Simulation summary

- amorphous InGaZnO<sub>4</sub> with a low mass density of 5.53 g cm⁻³, nearest metal to an H on metal at an O vacancy holding two H (charge 0): LAK ΔSCF on r²SCAN geometries (remark: not checked against measurements; a learned potential made the glass; some sites include a lasting rearrangement of the glass) ΔBE(Zn 2p) relative to the Zn mean in the defect-free film (max of 4 Zn sites) 0.48 eV, site-to-site variation (1σ) in the Zn 2p core-level shift across the 4 sites where the atom in question is Zn 0.27 eV